First-principles data

Pd segregant at the Σ3 (112)[1-10] STGB in bcc Mo, one solute atom per 0.73 nm² by DFT-r2SCAN (remark: not checked against measurements) → E_seg^FS (substitutional site in bulk Mo → most stable site on either fracture surface, negative = bound) -1.63 eV
t-phase HfO2 (space group P42/nmc) with 12.5 cation% Gd and 12.5 cation% Ta, stress-free, one quasi-random Hf24Gd4Ta4O64 cell by DFT-r2SCAN (remark: not checked against measurements; the tetragonal cell is distorted, and is tetragonal only on average) → mean high-frequency relative permittivity 4.71